DFT results

At the r2SCAN meta-GGA level, rhombohedral GaZnRh₂Sc₄ in R3̄m shows a 4s orbital population per Ga atom (occupied states) of 1.3, a DOS-weighted average of E − EF over occupied Ga 4s states of -6.72 eV, a 4p orbital population per Ga atom (occupied states) of 2.7 and a DOS-weighted average of E − EF over occupied Ga 4p states of -2.46 eV. According to r2SCAN meta-GGA, La3Ag2Zn3 in Cmcm has a 3d orbital population per Zn atom (occupied states) of 9.9 and a DOS-weighted average of E − EF over occupied Zn 3d states of -7.33 eV. According to r2SCAN meta-GGA, rhombohedral Sn₄RhNi₂ in R3̄m has a 5p orbital population per Sn atom (occupied states) of 2.6 and a DOS-weighted average of E − EF over occupied Sn 5p states of -3.53 eV. According to r2SCAN meta-GGA, InZr₂N MAX phase has a 4d orbital population per Zr atom (occupied states) of 2.8, a DOS-weighted average of E − EF over occupied Zr 4d states of -2.76 eV, a 5s orbital population per In atom (occupied states) of 1.1, a DOS-weighted average of E − EF over occupied In 5s states of -5.69 eV, a 5p orbital population per In atom (occupied states) of 2.2 and a DOS-weighted average of E − EF over occupied In 5p states of -2.75 eV. At the r²SCAN+rVV10 level, Ba4Ge2Te5Se3 in P1 shows a 5p orbital population per Ba atom (occupied states) of 6.0, a Ba 5p-band center vs. VBM (occupied states) of -13.11 eV, a 4s orbital population per Ge atom (occupied states) of 1.3, a Ge 4s-band center vs. VBM (occupied states) of -9.44 eV, a 4p orbital population per Ge atom (occupied states) of 2.5 and a 5s orbital population per Te atom (occupied states) of 1.8. At the r2SCAN meta-GGA level, tetragonal ordered Ta₀.₅Nb₂.₅Sb in P4̄m2 shows a 5p orbital population per Sb atom (occupied states) of 3.3 and a DOS-weighted average of E − EF over occupied Sb 5p states of -4.28 eV. At the r2SCAN meta-GGA level, Y6Al2Bi in Immm shows a 6p orbital population per Bi atom (occupied states) of 3.7 and a DOS-weighted average of E − EF over occupied Bi 6p states of -3.04 eV. At the r2SCAN meta-GGA level, tetragonal YbB₂C in P4₂/mbc shows a 5d orbital population per Yb atom (occupied states) of 1.7, a 4f orbital population per Yb atom (occupied states) of 13.5, a DOS-weighted average of E − EF over occupied Yb 4f states of -0.82 eV, a 2p orbital population per B atom (occupied states) of 2.3, a DOS-weighted average of E − EF over occupied B 2p states of -4.68 eV and a 2p orbital population per C atom (occupied states) of 3.3. According to r2SCAN meta-GGA, VW5Mo2 in I4/mmm has a 3d orbital population per V atom (occupied states) of 3.9, a DOS-weighted average of E − EF over occupied V 3d states of -1.94 eV, a 5d orbital population per W atom (occupied states) of 4.9, a DOS-weighted average of E − EF over occupied W 5d states of -2.94 eV, a 4d orbital population per Mo atom (occupied states) of 5.2 and a DOS-weighted average of E − EF over occupied Mo 4d states of -3.04 eV. At the r2SCAN meta-GGA level, tetragonal Fe₄MoV₁₅ in P4/mmm shows a 3d orbital population per V atom (occupied states) of 4.0, a DOS-weighted average of E − EF over occupied V 3d states of -1.54 eV, a 4d orbital population per Mo atom (occupied states) of 5.5, a DOS-weighted average of E − EF over occupied Mo 4d states of -2.30 eV, a 3d orbital population per Fe atom (occupied states) of 6.8 and a DOS-weighted average of E − EF over occupied Fe 3d states of -2.37 eV. According to r2SCAN meta-GGA, cubic ZrPbBa₂O₆ in Fm3̄m has a 4d orbital population per Zr atom (occupied states) of 1.9, a Zr 4d-band center vs. VBM (occupied states) of -2.58 eV, a 2p orbital population per O atom (occupied states) of 5.1 and an O 2p-band center vs. VBM (occupied states) of -1.50 eV. According to r2SCAN meta-GGA, Zr3CoAl3Si2 in P-62m has a 3p orbital population per Si atom (occupied states) of 3.0 and a DOS-weighted average of E − EF over occupied Si 3p states of -3.64 eV. At the r2SCAN meta-GGA level, orthorhombic Sn₂Zn₉Y₃ in Immm shows a 4d orbital population per Y atom (occupied states) of 2.7, a DOS-weighted average of E − EF over occupied Y 4d states of -2.07 eV, a 3d orbital population per Zn atom (occupied states) of 10, a DOS-weighted average of E − EF over occupied Zn 3d states of -7.55 eV, a 5s orbital population per Sn atom (occupied states) of 1.6 and a DOS-weighted average of E − EF over occupied Sn 5s states of -7.86 eV. According to r2SCAN meta-GGA, cubic ZnAuAgMn in F4̄3m has a 3d orbital population per Zn atom (occupied states) of 10 and a DOS-weighted average of E − EF over occupied Zn 3d states of -7.70 eV. At the r²SCAN+rVV10 level, monoclinic TiSnP₂O₈ in P2₁/m shows a 3d orbital population per Ti atom (occupied states) of 1.9, a Ti 3d-band center vs. VBM (occupied states) of -4.62 eV, a 5s orbital population per Sn atom (occupied states) of 1.7, a Sn 5s-band center vs. VBM (occupied states) of -3.05 eV, a 5p orbital population per Sn atom (occupied states) of 1.0 and a Sn 5p-band center vs. VBM (occupied states) of -3.60 eV. At the r²SCAN+U level, rhombohedral Co₂GeO₄ in R3̄m shows a 3d orbital population per Co atom (occupied states) of 7.2, a Co 3d-band center vs. VBM (occupied states) of -2.75 eV, a 4s orbital population per Ge atom (occupied states) of 0.6, a Ge 4s-band center vs. VBM (occupied states) of -8.44 eV, a 4p orbital population per Ge atom (occupied states) of 1.0 and a Ge 4p-band center vs. VBM (occupied states) of -5.39 eV. According to r2SCAN meta-GGA, triclinic RuBi₂Ba₃O₉ in P1̄ has a 5p orbital population per Ba atom (occupied states) of 5.9, a Ba 5p-band center vs. VBM (occupied states) of -11.81 eV, a 6s orbital population per Bi atom (occupied states) of 1.5, a Bi 6s-band center vs. VBM (occupied states) of -8.58 eV, a 6p orbital population per Bi atom (occupied states) of 1.2 and a Bi 6p-band center vs. VBM (occupied states) of -4.83 eV. At the r²SCAN+U level, rhombohedral VNiRbO₄ in R3̄ shows a 4p orbital population per Rb atom (occupied states) of 6.0, a Rb 4p-band center vs. VBM (occupied states) of -9.29 eV, a 3d orbital population per Ni atom (occupied states) of 8.2, a Ni 3d-band center vs. VBM (occupied states) of -2.41 eV, a 3d orbital population per V atom (occupied states) of 2.9 and a V 3d-band center vs. VBM (occupied states) of -3.26 eV. According to r2SCAN meta-GGA, orthorhombic Pt₅Sc₂Si₃ in Cmc2₁ has a 3d orbital population per Sc atom (occupied states) of 1.9, a DOS-weighted average of E − EF over occupied Sc 3d states of -2.65 eV, a 5d orbital population per Pt atom (occupied states) of 9.0, a DOS-weighted average of E − EF over occupied Pt 5d states of -4.10 eV, a 3p orbital population per Si atom (occupied states) of 3.0 and a DOS-weighted average of E − EF over occupied Si 3p states of -4.47 eV. According to r2SCAN meta-GGA, orthorhombic AgLa₄SiN in Cmcm has a 3p orbital population per Si atom (occupied states) of 3.1, a DOS-weighted average of E − EF over occupied Si 3p states of -1.57 eV, a 2p orbital population per N atom (occupied states) of 3.9 and a DOS-weighted average of E − EF over occupied N 2p states of -3.00 eV. At the r2SCAN meta-GGA level, monoclinic Al₇Pd₄Y₃ in C2/m shows a 4d orbital population per Y atom (occupied states) of 2.1, a DOS-weighted average of E − EF over occupied Y 4d states of -2.38 eV, a 4d orbital population per Pd atom (occupied states) of 9.3, a DOS-weighted average of E − EF over occupied Pd 4d states of -3.87 eV, a 3p orbital population per Al atom (occupied states) of 2.2 and a DOS-weighted average of E − EF over occupied Al 3p states of -3.07 eV. At the r2SCAN meta-GGA level, Zr2Mn3Ga in P63/mmc shows a 4d orbital population per Zr atom (occupied states) of 3.1, a DOS-weighted average of E − EF over occupied Zr 4d states of -1.62 eV, a 3d orbital population per Mn atom (occupied states) of 5.6, a DOS-weighted average of E − EF over occupied Mn 3d states of -2.57 eV, a 4s orbital population per Ga atom (occupied states) of 1.3 and a DOS-weighted average of E − EF over occupied Ga 4s states of -7.00 eV. At the r2SCAN meta-GGA level, monoclinic Pt₂IrRh₂Ni₂ in C2/m shows a 5d orbital population per Pt atom (occupied states) of 8.9 and a DOS-weighted average of E − EF over occupied Pt 5d states of -3.91 eV. At the r²SCAN+rVV10 level, NpSbTe4 in C2/m shows a 6d orbital population per Np atom (occupied states) of 2.4, a 5f orbital population per Np atom (occupied states) of 4.0, a DOS-weighted average of E − EF over occupied Np 5f states of -0.95 eV, a 5s orbital population per Sb atom (occupied states) of 1.8, a DOS-weighted average of E − EF over occupied Sb 5s states of -8.99 eV and a 5p orbital population per Sb atom (occupied states) of 2.7.